tetragonal Y$_{2}$RuAgC in P4/mmm, no. 123, platinum replacing silver, on 1 of 6 sublattice sites by DFT-r2SCAN -> lattice parameter a 4.982 Å, c-axis lattice parameter 3.863 Å, average bond length at the dopant site (22 nearest neighbors) 3.579 Å, volumetric strain based on volume per atom -0.530 %
tetragonal CaCu$_{4}$Si$_{3}$ in P4/mmm, no. 123 by DFT-r2SCAN -> lattice parameter a 4.012 Å, c-axis lattice parameter 7.526 Å
W2Mo3N5 in P-6m2 by DFT-r2SCAN -> lattice parameter a 2.860 Å, c-axis lattice parameter 14.40 Å
D019 Fe$_{3}$Sn in P6$_{3}$/mmc, no. 194, silicon replacing tin, with 25% silicon by DFT-r2SCAN -> lattice parameter a 5.376 Å, c-axis lattice parameter 4.308 Å, average bond length at the dopant site (12 nearest neighbors) 2.667 Å, volumetric strain based on volume per atom -4.692 %